Computed values

Formula; Space group; Functional; Result
BaPd2As2; P4/mmm; r2SCAN meta-GGA; "size of the As NMR quadrupolar coupling C_Q 89.7 MHz; max. NQR freq. (As) 44.8 MHz"
NiPd2Te4; C2/m; r2SCAN meta-GGA; "size of the Pd NMR quadrupolar coupling C_Q 21.6 MHz; max. NQR freq. (Pd) 6.14 MHz"
Mg2Ni3In; P6_3/mmc; r2SCAN meta-GGA; "size of the Ni NMR quadrupolar coupling C_Q 12.3 MHz; max. NQR freq. (Ni) 6.21 MHz; indium electric field gradient (V_zz) -14.9 ×10²¹ V/m²; In quadrupolar asymmetry parameter η_Q 0.00; size of the In NMR quadrupolar coupling C_Q 279 MHz; max. NQR freq. (In) 46.5 MHz"
RbScSnCl6; P312; r2SCAN+rVV10; "size of the Cl NMR quadrupolar coupling C_Q 10.9 MHz; max. NQR freq. (Cl) 5.68 MHz"
BaScMg2; P4/mmm; r2SCAN meta-GGA; "size of the Sc NMR quadrupolar coupling C_Q 14.0 MHz; max. NQR freq. (Sc) 3.00 MHz; magnesium electric field gradient (V_zz) -0.29 ×10²¹ V/m²; Mg quadrupolar asymmetry parameter η_Q 0.00; size of the Mg NMR quadrupolar coupling C_Q 1.41 MHz; max. NQR freq. (Mg) 0.423 MHz"
RbCuPu2Se4; Cmcm; r2SCAN+rVV10; "size of the Cu NMR quadrupolar coupling C_Q 10.8 MHz; max. NQR freq. (Cu) 6.17 MHz"
ZrBi2; I4/mcm; r2SCAN+rVV10; "size of the Bi NMR quadrupolar coupling C_Q 490 MHz; max. NQR freq. (Bi) 78.9 MHz"
BaAuZn2Ga; Imm2; r2SCAN meta-GGA; "size of the Ga NMR quadrupolar coupling C_Q 10.5 MHz; max. NQR freq. (Ga) 5.26 MHz"
KLiZnH4; P6_3; r2SCAN meta-GGA; "size of the Li NMR quadrupolar coupling C_Q 0.063 MHz; max. NQR freq. (Li) 0.032 MHz; zinc electric field gradient (V_zz) 1.30 ×10²¹ V/m²; Zn quadrupolar asymmetry parameter η_Q 0.00; size of the Zn NMR quadrupolar coupling C_Q 3.85 MHz; max. NQR freq. (Zn) 1.15 MHz"
Cs2KCa2Br7; I4/mmm; r2SCAN+rVV10; "size of the K NMR quadrupolar coupling C_Q 0.243 MHz; max. NQR freq. (K) 0.122 MHz; calcium electric field gradient (V_zz) -0.43 ×10²¹ V/m²; Ca quadrupolar asymmetry parameter η_Q 0.00; size of the Ca NMR quadrupolar coupling C_Q 0.420 MHz; max. NQR freq. (Ca) 0.090 MHz"
BaAg2AuIn; Imm2; r2SCAN meta-GGA; "size of the In NMR quadrupolar coupling C_Q 167 MHz; max. NQR freq. (In) 27.8 MHz"
SrRuAl11; C2/m; r2SCAN meta-GGA; "size of the Ru NMR quadrupolar coupling C_Q 10.0 MHz; max. NQR freq. (Ru) 2.78 MHz"
Ca4ScTa3N8; R-3m; r2SCAN meta-GGA; "size of the Ta NMR quadrupolar coupling C_Q 687 MHz; max. NQR freq. (Ta) 147 MHz"
ZrTiBi; I4/mmm; r2SCAN meta-GGA; "size of the Ti NMR quadrupolar coupling C_Q 22.3 MHz; max. NQR freq. (Ti) 4.76 MHz; bismuth electric field gradient (V_zz) -3.54 ×10²¹ V/m²; Bi quadrupolar asymmetry parameter η_Q 0.68; size of the Bi NMR quadrupolar coupling C_Q 36.1 MHz; max. NQR freq. (Bi) 5.78 MHz"
CaZnZr2N4; Cmcm; r2SCAN meta-GGA; "size of the Zn NMR quadrupolar coupling C_Q 4.75 MHz; max. NQR freq. (Zn) 1.32 MHz; zirconium electric field gradient (V_zz) 3.20 ×10²¹ V/m²; Zr quadrupolar asymmetry parameter η_Q 0.08; size of the Zr NMR quadrupolar coupling C_Q 13.6 MHz; max. NQR freq. (Zr) 4.08 MHz"
La6PdZn2; P-62m; r2SCAN meta-GGA; "size of the Zn NMR quadrupolar coupling C_Q 11.5 MHz; max. NQR freq. (Zn) 3.45 MHz"
Sc2HfIr; Cmcm; r2SCAN meta-GGA; "size of the Hf NMR quadrupolar coupling C_Q 1690 MHz; max. NQR freq. (Hf) 341 MHz"
Zr6Bi2Sb; P-62m; r2SCAN meta-GGA; "size of the Sb NMR quadrupolar coupling C_Q 120 MHz; max. NQR freq. (Sb) 36.0 MHz"
LiVO2F2; P21/m; r2SCAN meta-GGA; "size of the V NMR quadrupolar coupling C_Q 7.58 MHz; max. NQR freq. (V) 1.48 MHz"
LiSr2ScSi2; Ibam; r2SCAN meta-GGA; "size of the Sr NMR quadrupolar coupling C_Q 12.8 MHz; max. NQR freq. (Sr) 2.12 MHz; scandium electric field gradient (V_zz) -2.47 ×10²¹ V/m²; Sc quadrupolar asymmetry parameter η_Q 0.65; size of the Sc NMR quadrupolar coupling C_Q 13.1 MHz; max. NQR freq. (Sc) 2.69 MHz"
tetragonal CaMnO3; -; r2SCAN+U; "size of the Mn NMR quadrupolar coupling C_Q 11.0 MHz; max. NQR freq. (Mn) 3.18 MHz"
Sr2Cu2In; Immm; r2SCAN meta-GGA; "size of the Cu NMR quadrupolar coupling C_Q 28.0 MHz; max. NQR freq. (Cu) 14.2 MHz; indium electric field gradient (V_zz) 5.65 ×10²¹ V/m²; In quadrupolar asymmetry parameter η_Q 0.06; size of the In NMR quadrupolar coupling C_Q 105 MHz; max. NQR freq. (In) 17.6 MHz"
Ag2AlAsSe4; I-4; r2SCAN+rVV10; "size of the As NMR quadrupolar coupling C_Q 5.75 MHz; max. NQR freq. (As) 2.88 MHz; selenium electric field gradient (V_zz) 15.5 ×10²¹ V/m²; Se quadrupolar asymmetry parameter η_Q 0.79"
LaMn3Ge2; P6_3/mmc; r2SCAN meta-GGA; "size of the Ge NMR quadrupolar coupling C_Q 11.8 MHz; max. NQR freq. (Ge) 1.97 MHz"
SrLaPt2P2; P6_3/mmc; r2SCAN meta-GGA; "size of the La NMR quadrupolar coupling C_Q 15.7 MHz; max. NQR freq. (La) 3.37 MHz; phosphorus electric field gradient (V_zz) -5.21 ×10²¹ V/m²; P quadrupolar asymmetry parameter η_Q 0.00"
VMn5Ga2; I4/mmm; r2SCAN meta-GGA; "size of the Ga NMR quadrupolar coupling C_Q 19.3 MHz; max. NQR freq. (Ga) 9.63 MHz"
LiLa2FeO6; R-3; r2SCAN+U; "size of the O NMR quadrupolar coupling C_Q 5.01 MHz; max. NQR freq. (O) 1.50 MHz"
Sr2Ca5Sn3N2; Cmmm; r2SCAN meta-GGA; "size of the N NMR quadrupolar coupling C_Q 0.209 MHz; max. NQR freq. (N) 0.191 MHz"
GaGeO3; P-31m; r2SCAN meta-GGA; "size of the Ge NMR quadrupolar coupling C_Q 34.7 MHz; max. NQR freq. (Ge) 5.79 MHz; oxygen electric field gradient (V_zz) 10.0 ×10²¹ V/m²; O quadrupolar asymmetry parameter η_Q 0.76; size of the O NMR quadrupolar coupling C_Q 6.22 MHz; max. NQR freq. (O) 1.71 MHz"
Sr2MnRh3Sb4; P-4m2; r2SCAN meta-GGA; "size of the Mn NMR quadrupolar coupling C_Q 11.1 MHz; max. NQR freq. (Mn) 3.34 MHz"
ScPd14Ga; P4/mmm; r2SCAN meta-GGA; "size of the Ga NMR quadrupolar coupling C_Q 4.01 MHz; max. NQR freq. (Ga) 2.01 MHz"
Zr4Co7Ge6; Im-3m; r2SCAN meta-GGA; "size of the Ge NMR quadrupolar coupling C_Q 26.9 MHz; max. NQR freq. (Ge) 4.48 MHz"